Simulation summary

Crystal	Space group	Method	Energy relative to the P6222 structure [meV/atom]
alpha-quartz silicon(IV) oxide	P3_221	PBE	-5.23